DFT results

hexagonal cesium yttrium zirconium nitride CsYZr3N5 (space group P63mc) | r²SCAN+rVV10 | volume 14.5 Å³/atom
orthorhombic ThIF3 (space group Pnma) | r²SCAN+rVV10 | magnetic moment 0.00 μB/atom
tetragonal thallium gallium aluminum telluride Tl2GaAlTe4 (space group I-42m) | HSE06 | calculated band gap 0.96 eV
beryllium-doped BAs with a dopant concentration of 10^18 cm⁻³, grown at 900 °C and anion share 1 | r²SCAN | log10 of the holes per cm³ 17.86 | acceptor level 0.0464 eV | log10 of the solubility per cm³ 19.52 | supersaturation -0.633 eV
monoclinic barium cobalt manganese oxide Ba2CoMnO6 (space group C2/m) | r²SCAN+U | magnetic moment 0.00 μB/atom
Cs2SnBr2Cl4 (space group I4/mmm) | r²SCAN+rVV10 | density 3.98 g/cm³ | energy above competing phases 4 meV/atom | cohesive energy 3.21 eV/atom
orthorhombic strontium lanthanum indium nitride Sr2La7In3N3 (space group Cmmm), (010) face, another termination | PBE | surface energy 0.76 J/m2
Ti3Ir9Pt6H2 (space group C222), (010) surface | r2SCAN | surface energy 0.83 J/m2